Simulation summary

According to AM05, a neutral vacancy on the indium sublattice (V$_{\mathrm{In}}$) (site 3 of 3) in In$_{5}$Al$_{2}$Sb$_{7}$ [P1, No. 1] (pure-element reservoirs, 42-atom supercell) (remark: doubtful: it includes the strain energy of another functional's geometry) has a formation energy of 2.45 eV.
According to r2SCAN-L, a neutral H interstitial in Ag2SnSb [P21/m] (32-atom cell, from the pure elements) (remark: doubtful: it includes the strain energy of another functional's geometry) has a formation energy of 0.71 eV.
At the PET-OMat-S (machine-learned potential) level, a neutral iron-on-palladium antisite defect (Fe$_{\mathrm{Pd}}$) (site 2 of 4) in NbFe$_{2}$Pd$_{9}$ [P4/mmm, No. 123] (pure-element reservoirs, 48-atom supercell) (remark: not the ground state) shows a formation energy of 0.17 eV.
According to optB88-vdW, a neutral vacancy on the vanadium sublattice (v$_{\mathrm{V}}$) (11-fold site) in HfV$_{6}$P$_{4}$ [P-6m2, No. 187] (pure-element reservoirs, 33-atom supercell) (remark: doubtful: it includes the strain energy of another functional's geometry) has a formation energy of 2.25 eV.
At the r2SCAN+rVV10 level, neutral oxygen at an interstitial site (O$_{\mathrm{i}}$) in MnPd$_{3}$ [P6$_{3}$/mmc, No. 194] (Mn-rich limit, 24-atom supercell) (remark: doubtful: it includes the strain energy of another functional's geometry) shows a formation energy of -0.60 eV.
According to PET-MAD-S 1.6 (machine-learned potential), a neutral vacancy on the palladium sublattice (V$_{\mathrm{Pd}}$) in Hf$_{3}$Pd$_{4}$Bi$_{2}$Sb$_{2}$ [Fmm2, No. 42] (pure-element reservoirs, 33-atom supercell) has a formation energy of 1.64 eV.
At the rev-vdW-DF2 level, a neutral sulfur-on-tellurium antisite defect (S$_{\mathrm{Te}}$) (site 2 of 5) in WMo$_{3}$S$_{3}$Te$_{5}$ [Pm, No. 6] (pure-element reservoirs, 24-atom supercell) (remark: doubtful: it includes the strain energy of another functional's geometry) shows a formation energy of -1.22 eV.
At the HSE06 hybrid DFT level, a neutral native carbon interstitial (C$_{\mathrm{i}}$) in Ti$_{3}$Ta$_{3}$C$_{4}$Si$_{2}$ [P-3m1, No. 164] (pure-element reservoirs, 48-atom supercell) (remark: doubtful: it includes the strain energy of another functional's geometry) shows a formation energy of 0.33 eV.